Calculated properties

La$_{4}$O$_{2}$Se$_{3}$ (C2/m, no. 12) by DFT-r2SCAN -> Se 4p PDOS per atom integrated over occupied states 4.5, centroid of the occupied Se 4p PDOS (E$_{F}$ = 0) -4.18 eV
PdPt$_{5}$V$_{2}$ (Pbam, no. 55) by DFT-r2SCAN -> V 3d PDOS per atom integrated over occupied states 3.7, centroid of the occupied V 3d PDOS (E$_{F}$ = 0) -2.11 eV, Pd 4d PDOS per atom integrated over occupied states 9.2, centroid of the occupied Pd 4d PDOS (E$_{F}$ = 0) -3.42 eV, Pt 5d PDOS per atom integrated over occupied states 8.9, centroid of the occupied Pt 5d PDOS (E$_{F}$ = 0) -3.81 eV
Nb$_{5}$Ni$_{6}$Ta$_{2}$ (R$\bar{3}$m, no. 166) by DFT-r2SCAN -> Ta 5d PDOS per atom integrated over occupied states 4.0, centroid of the occupied Ta 5d PDOS (E$_{F}$ = 0) -2.37 eV, Nb 4d PDOS per atom integrated over occupied states 4.3, centroid of the occupied Nb 4d PDOS (E$_{F}$ = 0) -2.35 eV, Ni 3d PDOS per atom integrated over occupied states 8.7, centroid of the occupied Ni 3d PDOS (E$_{F}$ = 0) -2.42 eV
PtSn$_{3}$Sr$_{3}$ (C2/m, no. 12) by DFT-r2SCAN -> Pt 5d PDOS per atom integrated over occupied states 9.2, centroid of the occupied Pt 5d PDOS (E$_{F}$ = 0) -3.03 eV, Sn 5s PDOS per atom integrated over occupied states 1.6, centroid of the occupied Sn 5s PDOS (E$_{F}$ = 0) -7.25 eV, Sn 5p PDOS per atom integrated over occupied states 3.4, centroid of the occupied Sn 5p PDOS (E$_{F}$ = 0) -2.00 eV
ZrTi5Mn4 (P4/mmm) by DFT-r2SCAN -> Zr 4d PDOS per atom integrated over occupied states 3.4, centroid of the occupied Zr 4d PDOS (E$_{F}$ = 0) -1.28 eV, Ti 3d PDOS per atom integrated over occupied states 2.9, centroid of the occupied Ti 3d PDOS (E$_{F}$ = 0) -1.67 eV, Mn 3d PDOS per atom integrated over occupied states 5.9, centroid of the occupied Mn 3d PDOS (E$_{F}$ = 0) -1.78 eV
Bi$_{2}$K$_{8}$Te (Immm, no. 71) by r2SCAN+rVV10 -> K 3p PDOS per atom integrated over occupied states 6.0, VBM-referenced center of mass of the occupied K 3p partial DOS -15.03 eV, Bi 6s PDOS per atom integrated over occupied states 1.8, VBM-referenced center of mass of the occupied Bi 6s partial DOS -9.02 eV, Bi 6p PDOS per atom integrated over occupied states 4.8, VBM-referenced center of mass of the occupied Bi 6p partial DOS -0.43 eV
FeHfRhZr (F$\bar{4}$3m, no. 216) by DFT-r2SCAN -> Hf 5d PDOS per atom integrated over occupied states 3.0, centroid of the occupied Hf 5d PDOS (E$_{F}$ = 0) -2.60 eV, Zr 4d PDOS per atom integrated over occupied states 3.0, centroid of the occupied Zr 4d PDOS (E$_{F}$ = 0) -2.60 eV, Fe 3d PDOS per atom integrated over occupied states 6.9, centroid of the occupied Fe 3d PDOS (E$_{F}$ = 0) -1.70 eV
orthorhombic F$_{6}$W by r2SCAN+rVV10 -> W 5d PDOS per atom integrated over occupied states 2.7, VBM-referenced center of mass of the occupied W 5d partial DOS -3.48 eV, F 2p PDOS per atom integrated over occupied states 5.4, VBM-referenced center of mass of the occupied F 2p partial DOS -1.42 eV